First-principles data

ZrSi₂ (zirconium disilicide) (space group C2/c, no. 15), arsenic substituting for silicon (As_Si) (next to 2 Si and 6 Zr), 1 out of 20
functional: DFT (LDA)
mean density of states in a window of roughly ±0.4 eV centred on EF: 0.316 states/eV per atom

CaLa₃Te₄ (space group Cmmm, no. 65), neutral tellurium vacancy (V_Te) (next to 2 Ca and 4 La), 32-site supercell
functional: DFT (LDA)
mean density of states in a window of roughly ±0.4 eV centred on EF: 0.534 states/eV per atom

SrCuTiH6 (space group F-43m), neutral Ti-on-Sr antisite, 36-atom cell
functional: DFT (r2SCAN)
mean density of states in a window of roughly ±0.4 eV centred on EF: 0.187 states/eV per atom
spin polarization near EF: 43.22 %
total spin magnetic moment of the cell: 5.974 μ_B
maximum spin magnetic moment on a single atom: 1.919 μ_B

IrCoNiAl₃ (space group Amm2, no. 38), neutral cobalt vacancy (V_Co), 24-site supercell
functional: hybrid DFT (HSE06)
mean density of states in a window of roughly ±0.4 eV centred on EF: 0.218 states/eV per atom
spin polarization near EF: 23.26 %
total spin magnetic moment of the cell: 3.63 μ_B
maximum spin magnetic moment on a single atom: 1.422 μ_B

Y₃Au₂Ag (space group P4/mmm, no. 123), neutral gold vacancy (V_Au), 24-site supercell
functional: DFT (r2SCAN)
mean density of states in a window of roughly ±0.4 eV centred on EF: 0.679 states/eV per atom

Y₂Ni₂Al₃Ga (space group Cm, no. 8)
functional: DFT (PBEsol)
mean density of states in a window of roughly ±0.4 eV centred on EF: 0.459 states/eV per atom
Hill shear modulus: 58.36 GPa
Hill Young's modulus EH: 146.2 GPa
Γ-point frequency of the computational cell's topmost phonon branch: 365.5 cm-1
enthalpy of mixing ΔH_mix from the Cmcm end members YNiGa₂ and YNiAl₂: -1.012 meV/atom
polycrystalline Poisson's ratio ν (Hill average): 0.253

FeRhNi₆ (space group P4/mmm, no. 123), neutral iron vacancy (V_Fe), 32-site supercell
functional: DFT (PBEsol)
mean density of states in a window of roughly ±0.4 eV centred on EF: 1.303 states/eV per atom
spin polarization near EF: -49.05 %
total spin magnetic moment of the cell: 28.02 μ_B
maximum spin magnetic moment on a single atom: 2.912 μ_B

Sc3NiAu2 (space group P4/mmm), Cu substituting for Au, 1 in 8
functional: r2SCAN+SOC
mean density of states in a window of roughly ±0.4 eV centred on EF: 0.674 states/eV per atom